Calculated properties

1. Ti4SiC2 in Cmcm: r²SCAN calculated density 4.55 g/cm3, formation energy with respect to competing phases 47 meV atom⁻¹, cohesive energy E_c 6.40 eV per atom, density of states at the Fermi energy 0.43 per eV per atom